Simulation summary

## w-aluminium nitride, Ru at the Al position, charge -1, spin 1, about C3v symmetry, nucleus: Al with 4 N at 1.85 to 1.92 Å, 2.92 Å from the atom with the most spin, mean of 3 alike
DD-PBE0 on HSE06 geometries results
remark: the ground state is unsure; the isotropic part lacks core polarization
isotropic component of the aluminum-27 hyperfine interaction: -0.94 MHz
²⁷Al anisotropic hyperfine constant b (A∥ = a + 2b): 0.75 MHz